First-principles data

hybrid DFT (HSE06) gives ordered Si<sub>1.5</sub>Ge<sub>0.5</sub>C in #36 (-0.5% uniaxial strain along [100]) a d<sub>max</sub> from C to its first coordination shell of 1.943 Å and an average transverse strain of 0.077 %.
LC-ωPBE gives La3FeO6 in Cmc21 a net magnetization of 0.50 μB per atom.